DFT results

gas-phase ligand exchange Rh(acac)(cod) + AlH3 → RhH(cod) + AlH2(acac), acac: acetylacetonate, cod: 1,5-cyclooctadiene | ωB97X-D3(BJ) | bond length r(Rh–O) (reactant 1, reacting bond): 2.05 angstrom | Mayer bond index for the Rh-O bond that reacts in the first reactant: 0.70 | Hirshfeld partial charge on the Rh atom of the first reactant: 0.34 e | reacting Al-H bond distance in reactant 2: 1.59 angstrom | Mayer bond order of the reacting Al-H bond in the second reactant: 0.95 | q_Hirshfeld(Al) in reactant 2: 0.49 e